Calculated properties

With PBEsol, we obtain for CoAg in P-6m2 (uniaxial strain ε = -3.6% along [1-100]) a calculated electronic band gap of 0.0 eV.

Calculations on antiperovskite Mn3GaC in Pm-3m with r2SCAN yield a mean density of states in a window of roughly ±0.2 eV centred on E_F of 0.440 states/eV per atom, an electron spin polarization in an energy window around E_F of -36.52 % and a largest single-site spin moment (m_max) of 2.982 μ_B. As measured, it has an ordered moment of 1.8 μB (cubic, for Mn, 4.2 K).